First-principles data

compound & space group & system & theory & remark & result \\
\hline
twofold-coordinated O with a dangling bond (bonded to two Al) near the a-Al$_{2}$O$_{3}$/monolayer-MoS$_{2}$ interface & - & 1.7 Å into the amorphous Al2O3 from interface 1, total charge 0, reaction: O-H + H′2 → O-H′ + HH′ & HSE06+D3(BJ) & one path at one site in one model; an end point may not be fully relaxed; the path dips below its start; not checked against measurements & energy of the initial state relative to the neutral passivated site alone and H2 in the gas 0.11 eV \\
0.5 ML O(3-fold hollow)/Mo(110)-(2×1) & - & C atom (in C9H17N2Zr; bonded to 3 H and N; one of 4 alike) of reacted ZrCp(NMe2)3 (split into C9H17N2Zr (on Mo and O) and C2H6N (on Mo)), adsorbed at a surface density of 0.89 × 10¹⁴ per cm² & r²SCAN ΔSCF on r²SCAN+rVV10 geometries & not checked against measurements; other products may be lower & core-level C 1s binding-energy shift (relative to C bonded to 3 H and N in gaseous ZrCp(NMe2)3, after adding the adsorbate-free surface's work function) -0.53 eV; initial-state part of the C 1s shift (relative to C bonded to 3 H and N in gaseous ZrCp(NMe2)3, after adding the adsorbate-free surface's work function) 1.42 eV \\
wurtzite AlN & P6$_{3}$mc, no. 186 & Ti$_{Al}$–Hf$_{Al}$ pair, energetically preferred configuration in each charge state & HSE06 & not checked against measurements & lowest principal value of the elastic dipole (positive if it expands the crystal) (charge +1, Fermi level at the valence band top) 13.1 eV; middle principal value of the elastic dipole (positive if it expands the crystal) (charge +1, Fermi level at the valence band top) 16.9 eV; highest principal value of the elastic dipole (positive if it expands the crystal) (charge +1, Fermi level at the valence band top) 18.4 eV \\
bixbyite In$_{2}$O$_{3}$ & - & N$_{O}$ defect, charge +2, spin 1/2, about C1 symmetry, nucleus: In with 5 O at 2.09 to 2.21 Å and 1 N at 2.32 Å, 2.32 Å from the atom with the most spin & DD-PBE0 on HSE06 geometries & the isotropic part lacks core polarization & isotropic ¹¹⁵In hyperfine coupling a -212 MHz; axial ¹¹⁵In hyperfine coupling b (A∥ = a + 2b) 13.2 MHz \\
β-Si$_{3}$N$_{4}$ & - & Rh$_{i}$ defect, charge 0, spin 1/2, about C1 symmetry, nucleus: N with 3 Si at 1.75 Å, 2.58 Å from the atom with the most spin & r²SCAN on HSE06 geometries & - & quadrupole coupling eQVzz/h of ¹⁴N -1.58 MHz; net spin on the atom (in its Voronoi cell) 0.032 electrons \\
CH$_{3}$C(C)CH(ads) → CH$_{3}$CC(ads) + CH(ads) on Al/Cu-terminated θ CuAl$_{2}$(101) & - & - & harmonic transition-state theory on rev-vdW-DF2 & this method missed its lab check on barriers & log10 of the forward rate constant in s⁻¹ (200 °C) -3.3; log10 of the forward rate constant in s⁻¹ (300 °C) -0.5; log10 of the forward rate constant in s⁻¹ (400 °C) 1.5; log10 of the backward rate constant in s⁻¹ (300 °C, per site at unit coverages) 7.6 \\
Al & Fm$\bar{3}$m, no. 225 & Os$_{Al}$ defect & r²SCAN & - & magnetic moment of Os 0 μB; relaxation volume -8.6 Å³; shortest Os-Al distance 2.76 Å \\
aqueous Al–As oxidation reaction between Br2 and the AlCl2(H2O)–AsH2 molecular cluster model of AlAs & - & 3 further explicit waters, etchant at 1 mol/L, multistep oxidation & ωB97M-V/SMD//B3LYP-D4 & this method missed its lab check; rough, as its top isn't a saddle; the metal has fewer neighbors than in many solids, so may react far more easily than its film; the metal may hold too few waters; ωB97M-V's barriers on metals are below measured ones & Gibbs energy barrier at 25 °C (largest rise from the reactants or any minimum reached first) 8.3 kJ/mol; log10 of the Eyring rate per bond in s⁻¹ (25 °C, 1 mol/L of etchant) 11.3 \\
bare wurtzite ZnO(10$\bar{1}$0) surface & - & C atom (in C3H7O; bonded to 3 H and C; one of 2 alike) of the adsorbed product of the step Ti(OiPr)4 → Ti(OiPr)3* + OiPr*, adsorbed at a surface density of 0.75 × 10¹⁴ per cm² & PBEsol ΔSCF on r²SCAN+rVV10 geometries & its lab check passed, but had no case like this; the product may have lower forms & core-level C 1s binding energy (from the vacuum level of the adsorbate-free surface, calibrated to one measured line) 289.81 eV \\
W & Im$\bar{3}$m, no. 229 & ordered alloy with rhenium at a site fraction x = 1/16 on the tungsten sublattice, W$_{15}$Re (Pm-3m), neutral cell, [100] uniaxial tension with lateral and shear stresses relaxed & RPBE & - & true tensile stress (at 1% tensile strain) 3.71 GPa; true tensile stress (at 2.5% tensile strain) 8.73 GPa; true tensile stress (at 5% tensile strain) 16.0 GPa; true tensile stress (at 7.5% tensile strain) 21.8 GPa; true tensile stress (at 10% tensile strain) 25.2 GPa; true tensile stress (at 12.5% tensile strain) 26.3 GPa \\
zinc-blende GaAs & - & O$_{As}$–Cu$_{Ga}$ pair, charge -1, atom: As with 1 Cu at 2.30 Å and 3 Ga at 2.41 to 2.43 Å, 2.3 Å from the defect & r²SCAN ΔSCF & such values missed their lab check; one k-point can split like atoms by about 0.3 eV & core-level As 3d binding-energy shift (relative to the perfect crystal) -0.70 eV; initial-state part of the As 3d shift (relative to the perfect crystal) -0.72 eV; final-state (screening) part of the As 3d shift (relative to the perfect crystal) 0.02 eV \\
amorphous oxide with a metal composition of In:Ga:Zn = 5:1:6 & - & O atom (bonded to 2 In and 2 Zn; 3.26 Å from the defect) at an O vacancy holding one H (charge -1; as H on metal; the missing O was bonded to 1 In and 2 Zn; nearest metals Zn at 1.9 Å, Zn at 2.0 Å, In at 2.4 Å, In at 2.7 Å and Zn at 2.8 Å) & LAK on r²SCAN geometries & such values missed their lab check; a learned potential made the glass; metals trap two of the electrons, and in HSE06 such forms are almost never as stable as charge +1 & quadrupole coupling C_Q of ¹⁷O 1.60 MHz \\
Ge & Fd$\bar{3}$m, no. 227 & ordered alloy with zinc at a site fraction x = 1/16 on the germanium sublattice, F$\bar{4}$3m Ge$_{15}$Zn cell, zero net charge, [111] tensile loading, transverse and shear stresses relaxed & HSE06 on r²SCAN geometries & not checked against measurements; a rough estimate, from a coarse k-mesh; earlier instabilities weren't tested & ideal tensile strength (estimated at r2SCAN's peak strain) 14.3 GPa \\
tetragonal SrTiO$_{3}$ & - & Pd$_{Ti}$ defect, charge -1, spin 1/2, about C1 symmetry, nucleus: O with 1 Ti at 1.88 Å, 1 Pd at 2.01 Å and 4 Sr at 2.67 to 2.86 Å, 2.01 Å from the atom with the most spin & PBEsol on HSE06 geometries & some of the distortion may be the host's own & isotropic ¹⁷O hyperfine coupling a -19.9 MHz; axial ¹⁷O hyperfine coupling b (A∥ = a + 2b) -3.73 MHz; quadrupole coupling eQVzz/h of ¹⁷O -4.78 MHz; net spin on the atom (in its Voronoi cell) 0.022 electrons \\
initially clean Cu(111) with 13.7 S atoms added per nm² & - & recoil ejection of S from the surface, outward normal impulse on an outermost sulfur atom bound to the surface via 4 copper neighbors, recoil energy 7.492 eV, one trajectory in a 0.66 nm² simulation cell at 0 K & r²SCAN molecular dynamics & - & magnetic moment within the S's atomic spheres (at 8.14 fs) 0.00 μB; magnetic moment within the S's atomic spheres (at 17.31 fs) 0.00 μB; magnetic moment within the S's atomic spheres (at 26.71 fs) 0.00 μB; magnetic moment within the S's atomic spheres (at 42.14 fs) 0.78 μB; magnetic moment within the S's atomic spheres (at 63.4 fs) 0.93 μB; magnetic moment within the S's atomic spheres (at 88.88 fs) 1.01 μB \\
polar orthorhombic (Pca21) HfO$_{2}$ with Y on 3.12% of the cation sites and V on 3.12% of the cation sites & - & zero stress, single Hf$_{30}$YVO$_{64}$ SQS, single domain, axis 1 ∥ long axis, axis 3 ∥ P (fluorite reference) & HSE06 & not checked against measurements & elastic constant C44 89 GPa; elastic constant C55 70 GPa; elastic constant C66 116 GPa \\